Relaxed structures from a DFT study of interstitial Be at the 90° Shockley partial in Si (Fd-3m)

They can include metastable forms and reference structures, such as a clean host or a free molecule. Learned potentials proposed many of the starting structures, and made any amorphous part.

The defect in the dipole's cell (BeSi576, charge +1, net moment 1 μB), relaxed in r2SCAN:
577
Lattice="18.8602 -18.9094 0.0129 21.0645 18.9094 -0.0214 0 0 15.3992" pbc="T T T"
Si 19.639 -16.151 0.021
Si 21.827 -15.346 0.02
Si 15.062 -13.001 0.016
Si 21.736 -12.989 0.014
Si 17.288 -12.207 0.016
Si 23.922 -12.159 0.012
Si 10.544 -9.845 0.021
Si 17.259 -9.839 0.012
Si 23.9 -9.817 0.008
Si 19.487 -9.054 0.011
Si 19.522 -6.692 0.011
Si 26.134 -6.695 -0.001
Si 8.259 -5.878 0.011
Si 15.073 -5.894 0.006
Si 21.751 -5.902 0.007
Si 28.348 -5.929 0.02
Si 34.865 -3.708 0.042
Si 28.404 -3.581 0.023
Si 15.172 -3.528 0.004
Si 21.86 -3.543 0.007
Si 3.684 -2.755 0.02
Si 17.446 -2.757 0.005
Si 24.096 -2.75 -0.002
Si 17.741 -0.408 0.013
Si 1.084 0.396 0.032
Si 19.981 0.395 -0.005
Si 20.256 2.744 0.007
Si 33.98 2.713 0.01
Si 7.336 2.791 0.002
Si 13.741 2.892 0.017
Si 22.502 3.544 0.007
Si 36.216 3.536 -0.008
Si 15.951 3.601 0.007
Si 16.014 5.935 0.01
Si 22.613 5.902 0.005
Si 29.337 5.87 0.033
Si 18.226 6.7 0.004
Si 24.855 6.684 0.009
Si 31.589 6.667 0.014
Si 18.252 9.044 0.007
Si 24.89 9.05 0.004
Si 11.643 9.057 -0.009
Si 13.85 9.814 0.027
Si 20.458 9.841 0
Si 27.123 9.839 0.016
Si 20.429 12.195 -0.001
Si 27.102 12.213 0.002
Si 16.041 12.879 0.01
Si 22.635 12.992 -0.004
Si 22.543 15.35 -0.005
Si 18.135 16.11 -0.008
Si 30.62 -2.836 0.141
Si 3.349 -0.397 0.082
Si 7.628 0.429 0.072
Si 29.267 3.49 0.071
Si 13.83 12.145 0.061
Si 13.348 0.61 0.263
Si 31.16 -0.582 0.62
Si 11.134 0.616 1.255
Si 33.332 -0.604 1.659
Si 11.722 -3.421 1.806
Si 10.574 2.866 1.76
Si 16.31 -16.153 1.941
Si 18.514 -15.346 1.94
Si 18.419 -12.989 1.939
Si 25.022 -12.957 1.923
Si 13.893 -12.255 1.939
Si 20.627 -12.198 1.936
Si 13.892 -9.86 1.929
Si 20.597 -9.842 1.933
Si 27.188 -9.818 1.906
Si 16.133 -9.062 1.939
Si 29.406 -9.095 1.925
Si 9.425 -9.029 1.949
Si 22.806 -9.042 1.934
Si 29.404 -6.774 1.931
Si 16.169 -6.685 1.941
Si 22.838 -6.692 1.931
Si 9.435 -6.627 1.933
Si 18.417 -5.908 1.937
Si 25.054 -5.909 1.924
Si 11.688 -5.819 1.87
Si 25.15 -3.557 1.924
Si 4.836 -3.53 1.95
Si 18.523 -3.544 1.94
Si 33.755 -2.899 1.927
Si 20.776 -2.753 1.929
Si 14.06 -2.7 1.909
Si 21.05 -0.403 1.913
Si 27.616 -0.428 1.881
Si 23.321 0.391 1.864
Si 37.701 0.397 1.914
Si 23.608 2.741 1.923
Si 4.072 2.763 1.935
Si 16.964 2.752 1.938
Si 32.687 3.377 1.939
Si 19.191 3.541 1.935
Si 25.894 3.5 1.925
Si 6.223 3.61 1.905
Si 12.709 3.727 1.922
Si 32.718 5.801 1.916
Si 19.296 5.895 1.931
Si 25.98 5.877 1.924
Si 12.732 6.033 1.931
Si 14.948 6.731 1.936
Si 21.519 6.694 1.93
Si 8.341 6.769 1.862
Si 14.955 9.058 1.948
Si 21.557 9.053 1.929
Si 28.258 9.05 1.945
Si 17.16 9.82 1.939
Si 23.779 9.848 1.928
Si 17.134 12.156 1.948
Si 23.758 12.212 1.925
Si 19.317 12.976 1.926
Si 25.979 13.014 1.928
Si 19.228 15.328 1.925
Si 21.407 16.14 1.919
Si 21.078 18.497 1.923
Si 31.596 -6.006 2.016
Si 27.369 -2.786 1.951
Si 7.059 -2.703 1.957
Si 14.531 -0.373 2.01
Si 4.478 0.417 2.002
Si 16.749 0.399 1.962
Si 30.345 2.652 2.022
Si 28.235 6.657 1.972
Si 31.576 -3.677 2.082
Si 6.791 -0.337 2.108
Si 29.815 0.338 2.302
Si 11.234 -0.34 3.463
Si 34.26 0.337 3.68
Si 9.464 3.684 3.695
Si 26.09 -9.069 3.839
Si 12.775 -9.031 3.847
Si 26.096 -6.742 3.849
Si 12.794 -6.63 3.824
Si 24.083 -2.759 3.846
Si 10.661 -2.647 3.754
Si 24.299 -0.405 3.823
Si 36.567 -0.424 3.787
Si 1.095 0.405 3.845
Si 26.517 0.371 3.774
Si 33.978 2.701 3.828
Si 13.682 2.78 3.828
Si 22.516 3.539 3.848
Si 36.2 3.533 3.836
Si 22.626 5.902 3.849
Si 9.447 6.009 3.764
Si 24.87 6.688 3.847
Si 24.909 9.064 3.847
Si 27.146 12.263 3.85
Si 22.623 12.985 3.848
Si 22.525 15.341 3.844
Si 18.113 16.14 3.839
Si 19.636 -16.146 3.868
Si 21.824 -15.341 3.869
Si 15.061 -13.01 3.859
Si 21.73 -12.991 3.862
Si 17.285 -12.213 3.862
Si 23.923 -12.194 3.857
Si 10.547 -9.87 3.861
Si 23.89 -9.851 3.855
Si 17.262 -9.848 3.859
Si 19.488 -9.06 3.858
Si 19.524 -6.7 3.856
Si 28.311 -6.04 3.853
Si 15.057 -5.87 3.864
Si 21.749 -5.905 3.855
Si 8.323 -5.798 3.867
Si 28.336 -3.732 3.861
Si 21.856 -3.551 3.85
Si 34.822 -3.614 3.88
Si 15.131 -3.493 3.869
Si 8.313 -3.383 3.856
Si 3.658 -2.761 3.865
Si 17.426 -2.745 3.866
Si 3.33 -0.403 3.869
Si 17.726 -0.396 3.922
Si 13.431 0.424 3.902
Si 19.999 0.391 3.872
Si 20.268 2.742 3.856
Si 26.974 2.7 3.877
Si 7.29 2.895 3.857
Si 15.899 3.549 3.858
Si 29.348 5.828 3.914
Si 15.991 5.9 3.86
Si 31.602 6.632 3.854
Si 18.208 6.675 3.857
Si 11.64 6.772 3.852
Si 18.243 9.022 3.858
Si 11.638 9.092 3.858
Si 13.855 9.815 3.876
Si 20.447 9.832 3.854
Si 27.145 9.874 3.86
Si 13.841 12.14 3.907
Si 20.419 12.188 3.852
Si 16.021 12.95 3.861
Si 30.47 -2.868 4.022
Si 29.308 3.428 3.981
Si 7.7 0.605 4.124
Si 29.911 -0.616 4.518
Si 9.905 0.609 5.123
Si 27.699 -0.612 5.52
Si 10.441 2.852 5.627
Si 11.713 -3.433 5.739
Si 33.41 -0.434 5.716
Si 37.694 0.395 5.706
Si 8.354 6.748 5.714
Si 21.099 18.508 5.743
Si 16.29 -16.157 5.788
Si 18.499 -15.356 5.793
Si 18.409 -12.997 5.79
Si 25.019 -12.944 5.796
Si 13.936 -12.205 5.784
Si 20.619 -12.207 5.789
Si 20.587 -9.851 5.786
Si 13.915 -9.829 5.771
Si 27.193 -9.829 5.759
Si 22.796 -9.06 5.78
Si 29.399 -9.066 5.794
Si 9.429 -9.048 5.79
Si 16.15 -9.047 5.782
Si 16.183 -6.68 5.778
Si 22.82 -6.713 5.781
Si 29.398 -6.744 5.801
Si 9.436 -6.645 5.786
Si 31.603 -6.003 5.842
Si 18.429 -5.906 5.781
Si 25.031 -5.943 5.775
Si 11.683 -5.831 5.763
Si 25.095 -3.607 5.777
Si 4.82 -3.543 5.78
Si 18.538 -3.548 5.779
Si 27.305 -2.895 5.766
Si 20.79 -2.754 5.779
Si 33.707 -2.798 5.783
Si 7.029 -2.703 5.771
Si 14.021 -2.697 5.818
Si 21.069 -0.405 5.79
Si 4.311 0.41 5.822
Si 16.592 0.402 5.846
Si 23.307 0.401 5.772
Si 16.951 2.744 5.785
Si 4.07 2.774 5.783
Si 23.595 2.751 5.781
Si 19.186 3.528 5.777
Si 25.867 3.53 5.781
Si 32.844 3.509 5.791
Si 6.229 3.631 5.8
Si 12.655 3.582 5.754
Si 12.7 5.928 5.762
Si 19.297 5.884 5.777
Si 25.969 5.896 5.779
Si 32.781 5.882 5.776
Si 14.913 6.692 5.783
Si 21.52 6.684 5.774
Si 28.223 6.672 5.808
Si 14.936 9.032 5.797
Si 21.557 9.045 5.774
Si 28.256 9.057 5.786
Si 17.144 9.81 5.776
Si 23.779 9.836 5.772
Si 17.123 12.154 5.772
Si 23.753 12.201 5.768
Si 19.307 12.982 5.771
Si 25.97 13.004 5.77
Si 19.221 15.339 5.766
Si 21.406 16.146 5.766
Si 31.581 -3.68 5.895
Si 6.522 -0.37 5.883
Si 14.268 -0.336 5.947
Si 30.623 2.682 5.888
Si 31.227 0.374 6.167
Si 9.812 -0.372 7.308
Si 26.78 0.334 7.538
Si 10.411 -2.679 7.595
Si 24.458 -0.41 7.64
Si 34.516 0.371 7.61
Si 9.461 3.676 7.587
Si 9.439 5.999 7.641
Si 19.629 -16.15 7.72
Si 21.82 -15.347 7.721
Si 15.068 -12.995 7.715
Si 21.734 -12.99 7.714
Si 17.29 -12.201 7.717
Si 23.92 -12.161 7.712
Si 10.549 -9.864 7.719
Si 17.262 -9.835 7.713
Si 23.898 -9.819 7.708
Si 12.784 -9.051 7.698
Si 19.489 -9.051 7.711
Si 26.106 -9.038 7.685
Si 12.816 -6.665 7.675
Si 19.523 -6.691 7.711
Si 26.129 -6.699 7.7
Si 8.259 -5.877 7.707
Si 15.073 -5.896 7.705
Si 21.752 -5.902 7.708
Si 28.342 -5.933 7.722
Si 28.387 -3.588 7.73
Si 34.815 -3.638 7.681
Si 8.187 -3.505 7.696
Si 15.172 -3.53 7.704
Si 21.861 -3.543 7.709
Si 3.682 -2.752 7.719
Si 17.447 -2.758 7.705
Si 24.097 -2.753 7.702
Si 17.744 -0.409 7.714
Si 36.723 -0.417 7.663
Si 1.074 0.397 7.732
Si 19.985 0.392 7.697
Si 20.257 2.741 7.706
Si 27.015 2.696 7.667
Si 34.009 2.703 7.724
Si 7.335 2.792 7.7
Si 13.741 2.892 7.715
Si 29.319 3.442 7.741
Si 22.503 3.542 7.703
Si 15.95 3.6 7.706
Si 36.216 3.55 7.709
Si 29.354 5.839 7.72
Si 16.014 5.935 7.707
Si 22.615 5.9 7.703
Si 31.604 6.64 7.701
Si 11.644 6.739 7.682
Si 18.226 6.697 7.698
Si 24.856 6.682 7.704
Si 18.253 9.04 7.696
Si 24.891 9.049 7.701
Si 11.642 9.061 7.69
Si 13.849 9.821 7.723
Si 20.457 9.843 7.696
Si 27.123 9.843 7.707
Si 20.427 12.199 7.693
Si 27.102 12.215 7.697
Si 16.023 12.933 7.688
Si 22.633 12.995 7.693
Si 22.542 15.354 7.69
Si 18.11 16.129 7.688
Si 3.343 -0.395 7.782
Si 7.628 0.43 7.77
Si 13.829 12.154 7.755
Si 30.6 -2.858 7.857
Si 13.348 0.61 7.962
Si 31.124 -0.609 8.352
Si 11.134 0.616 8.953
Si 33.323 -0.613 9.361
Si 11.722 -3.42 9.505
Si 10.574 2.866 9.458
Si 16.309 -16.154 9.645
Si 18.514 -15.346 9.649
Si 18.419 -12.989 9.638
Si 25.022 -12.957 9.622
Si 13.893 -12.254 9.638
Si 20.628 -12.198 9.637
Si 13.892 -9.859 9.631
Si 20.597 -9.841 9.633
Si 27.187 -9.818 9.607
Si 16.133 -9.062 9.639
Si 29.405 -9.096 9.626
Si 9.425 -9.028 9.637
Si 22.807 -9.042 9.634
Si 29.403 -6.775 9.633
Si 16.169 -6.685 9.641
Si 22.838 -6.691 9.633
Si 9.435 -6.626 9.627
Si 18.418 -5.908 9.638
Si 25.055 -5.908 9.626
Si 11.689 -5.819 9.567
Si 25.15 -3.557 9.63
Si 4.836 -3.531 9.646
Si 18.524 -3.544 9.641
Si 33.754 -2.906 9.627
Si 20.777 -2.753 9.631
Si 14.061 -2.7 9.607
Si 21.056 -0.402 9.616
Si 27.613 -0.427 9.585
Si 23.33 0.39 9.568
Si 37.697 0.396 9.618
Si 23.611 2.741 9.616
Si 4.072 2.762 9.633
Si 16.964 2.753 9.636
Si 32.692 3.373 9.635
Si 19.191 3.541 9.632
Si 25.898 3.498 9.608
Si 6.223 3.61 9.604
Si 12.709 3.726 9.62
Si 32.719 5.799 9.628
Si 19.296 5.895 9.627
Si 25.981 5.876 9.618
Si 12.732 6.033 9.629
Si 14.948 6.731 9.633
Si 21.519 6.694 9.626
Si 28.235 6.659 9.645
Si 8.34 6.768 9.562
Si 14.955 9.057 9.642
Si 21.557 9.053 9.624
Si 28.259 9.052 9.629
Si 17.16 9.82 9.619
Si 23.779 9.847 9.623
Si 17.134 12.155 9.607
Si 23.758 12.212 9.621
Si 19.316 12.977 9.619
Si 25.979 13.014 9.624
Si 19.226 15.329 9.606
Si 21.405 16.14 9.613
Si 21.075 18.497 9.629
Si 31.597 -6.017 9.719
Si 27.369 -2.785 9.661
Si 7.059 -2.703 9.655
Si 14.531 -0.373 9.709
Si 4.479 0.417 9.699
Si 16.75 0.399 9.66
Si 30.346 2.655 9.737
Si 31.581 -3.691 9.788
Si 6.791 -0.337 9.805
Si 29.807 0.347 10.017
Si 11.233 -0.341 11.162
Si 34.24 0.259 11.428
Si 9.465 3.682 11.394
Si 26.094 -9.063 11.539
Si 12.775 -9.023 11.545
Si 12.794 -6.624 11.523
Si 34.87 -3.688 11.526
Si 24.084 -2.757 11.549
Si 10.661 -2.647 11.453
Si 24.311 -0.404 11.53
Si 36.575 -0.44 11.501
Si 1.106 0.404 11.541
Si 26.535 0.373 11.487
Si 33.962 2.705 11.55
Si 13.682 2.781 11.527
Si 22.517 3.54 11.543
Si 22.625 5.904 11.546
Si 9.447 6.006 11.463
Si 24.869 6.689 11.541
Si 31.586 6.661 11.537
Si 18.242 9.026 11.548
Si 24.908 9.064 11.544
Si 20.448 9.83 11.55
Si 20.42 12.185 11.544
Si 27.145 12.261 11.545
Si 16.039 12.893 11.541
Si 22.624 12.982 11.544
Si 22.526 15.338 11.538
Si 18.133 16.124 11.537
Si 19.646 -16.147 11.568
Si 21.831 -15.339 11.57
Si 15.056 -13.014 11.558
Si 21.733 -12.989 11.562
Si 17.285 -12.218 11.562
Si 23.926 -12.19 11.557
Si 10.542 -9.849 11.558
Si 17.26 -9.85 11.559
Si 23.894 -9.846 11.555
Si 19.487 -9.062 11.558
Si 19.524 -6.701 11.557
Si 26.104 -6.733 11.55
Si 28.321 -6.026 11.555
Si 15.057 -5.867 11.563
Si 21.75 -5.905 11.556
Si 8.322 -5.798 11.562
Si 28.361 -3.713 11.569
Si 15.131 -3.491 11.569
Si 21.856 -3.55 11.553
Si 8.312 -3.384 11.553
Si 3.659 -2.765 11.562
Si 17.426 -2.743 11.566
Si 3.337 -0.405 11.568
Si 17.726 -0.394 11.621
Si 13.431 0.424 11.601
Si 19.999 0.394 11.571
Si 20.269 2.745 11.554
Si 26.955 2.711 11.571
Si 7.291 2.893 11.556
Si 15.9 3.55 11.556
Si 36.206 3.523 11.554
Si 15.991 5.901 11.558
Si 29.331 5.866 11.598
Si 18.208 6.678 11.551
Si 11.64 6.767 11.551
Si 11.637 9.086 11.557
Si 13.857 9.803 11.575
Si 27.145 9.871 11.552
Si 13.844 12.123 11.604
Si 30.504 -2.847 11.728
Si 29.26 3.483 11.653
Si 7.701 0.604 11.822
Si 29.984 -0.575 12.229
Si 9.905 0.607 12.823
Si 27.747 -0.587 13.236
Si 10.442 2.851 13.327
Si 11.712 -3.431 13.438
Si 33.392 -0.752 13.424
Si 37.718 0.388 13.399
Si 8.354 6.745 13.413
Si 21.119 18.503 13.44
Si 16.307 -16.166 13.489
Si 18.513 -15.355 13.493
Si 18.412 -12.997 13.49
Si 25.02 -12.945 13.496
Si 13.952 -12.188 13.483
Si 20.622 -12.205 13.488
Si 13.916 -9.814 13.47
Si 20.589 -9.849 13.486
Si 27.193 -9.832 13.459
Si 22.799 -9.055 13.479
Si 29.399 -9.075 13.493
Si 9.423 -9.037 13.489
Si 16.154 -9.042 13.481
Si 29.396 -6.754 13.501
Si 16.184 -6.675 13.478
Si 22.825 -6.708 13.481
Si 9.433 -6.637 13.485
Si 31.603 -6.028 13.542
Si 18.43 -5.904 13.48
Si 25.038 -5.933 13.475
Si 11.682 -5.828 13.463
Si 25.109 -3.595 13.476
Si 4.82 -3.548 13.479
Si 18.537 -3.546 13.479
Si 33.802 -3.038 13.487
Si 27.322 -2.872 13.468
Si 20.788 -2.752 13.479
Si 7.029 -2.706 13.47
Si 14.021 -2.695 13.517
Si 21.068 -0.403 13.49
Si 4.316 0.409 13.521
Si 16.591 0.405 13.545
Si 23.307 0.404 13.471
Be 33.404 1.413 13.493
Si 16.952 2.746 13.484
Si 4.075 2.773 13.483
Si 23.588 2.755 13.48
Si 19.187 3.534 13.476
Si 25.855 3.537 13.481
Si 6.232 3.63 13.5
Si 12.656 3.58 13.454
Si 32.722 3.607 13.5
Si 12.701 5.925 13.462
Si 19.295 5.891 13.476
Si 25.962 5.903 13.479
Si 32.777 5.977 13.471
Si 14.914 6.688 13.484
Si 21.521 6.685 13.473
Si 28.213 6.685 13.508
Si 14.938 9.027 13.499
Si 21.556 9.045 13.473
Si 28.25 9.066 13.486
Si 17.15 9.797 13.476
Si 23.78 9.835 13.472
Si 17.134 12.136 13.472
Si 23.753 12.199 13.468
Si 19.316 12.969 13.47
Si 25.972 12.998 13.469
Si 19.234 15.324 13.464
Si 21.415 16.14 13.465
Si 31.594 -3.707 13.595
Si 6.525 -0.372 13.583
Si 14.267 -0.334 13.646
Si 30.49 2.763 13.582
Si 31.304 0.484 13.864
Si 9.812 -0.372 15.009
Si 26.781 0.341 15.24
Si 10.41 -2.679 15.296
Si 24.457 -0.408 15.339
Si 36.754 -0.435 15.345
Si 34.535 0.303 15.268
Si 9.461 3.675 15.287
Si 9.439 5.997 15.341
Si 12.784 -9.045 15.399
Si 26.109 -9.036 15.384
Si 12.816 -6.66 15.375
Si 8.186 -3.505 15.398
Si 26.989 2.706 15.375
Si 11.644 6.735 15.382
